| compound | space group | system | method | remark | result |
|---|---|---|---|---|---|
| La3Al2Tl2Sn2 | Cm | - | PBEsol | - | density of states within about 0.4 eV of the Fermi level 0.391 states/eV per atom; energy of mixing from La3Tl4Sn2 and La3Al4Sn2 in the C2/m structure 37.38 meV/atom |
| Sc2Rh5B2Ge | P4/mbm | Si substitutional on Ge (Si_Ge), 1 out of 4 | r²SCAN+SOC | - | density of states within about 0.4 eV of the Fermi level 0.249 states/eV per atom |
| Y3PtAuAgIn3 | P3 | neutral Y interstitial (Y_i), supercell size: 27 atoms | r2SCAN | - | density of states within about 0.4 eV of the Fermi level 0.420 states/eV per atom |
| TiMoSi | Pnma | neutral Mo-on-Si antisite, 24-atom cell | r2SCAN | - | density of states within about 0.4 eV of the Fermi level 0.587 states/eV per atom |
| CoPtNiAl3 | P4/mmm | Ag substitutional on Pt (Ag_Pt), 1 out of 8 | optPBE-vdW | - | density of states within about 0.4 eV of the Fermi level 0.442 states/eV per atom |
| Pt7Cu | Fm-3m | Mg substitutional on Cu (Mg_Cu), 1 out of 4 | LDA+SOC | - | density of states within about 0.4 eV of the Fermi level 1.018 states/eV per atom |
| Nb2CSe2 | - | P substitutional on C (P_C) in a sheet, 1 out of 9 | LDA | - | density of states within about 0.4 eV of the Fermi level 0.244 states/eV per atom |
| MgY2Ag | Fm-3m | - | r2SCAN | - | density of states within about 0.4 eV of the Fermi level 0.888 states/eV per atom |
| BaMg2AgSi | I4mm | - | rMGGAC | - | density of states within about 0.4 eV of the Fermi level 0.418 states/eV per atom |
| Ca2Pd3Bi | R-3m | neutral Pd on the Bi site (Pd_Bi), supercell size: 24 atoms | rev-vdW-DF2 | - | density of states within about 0.4 eV of the Fermi level 0.438 states/eV per atom |
| BaPtZn3 | I4mm | In substitutional on Zn (In_Zn) (5-fold site), 1 out of 15 | r2SCAN | - | density of states within about 0.4 eV of the Fermi level 0.484 states/eV per atom |
| La2Pd3Ge5 | C2/c | neutral Ge interstitial, 40-atom cell | r2SCAN | - | density of states within about 0.4 eV of the Fermi level 0.333 states/eV per atom |
| CdSnGePAs | P1 | S substitutional on As (S_As), 1 out of 7 | optPBE-vdW | - | density of states within about 0.4 eV of the Fermi level 0.146 states/eV per atom |
| La5Cu4P4O4Cl2 | I4/mmm | neutral P on the Cl site (P_Cl), supercell size: 38 atoms | r2SCAN | doubtful: a missing or small moment may come from starting with too little spin, or none | density of states within about 0.4 eV of the Fermi level 0.377 states/eV per atom |
| C15 TiCo2 | Fd-3m | - | HSE06 | - | density of states within about 0.4 eV of the Fermi level 0.891 states/eV per atom |
| Ti6ZnBi | P-6m2 | neutral vacancy on the Ti sublattice (V_Ti) (site 1 of 2), supercell size: 24 atoms | PBEsol | - | density of states within about 0.4 eV of the Fermi level 1.238 states/eV per atom |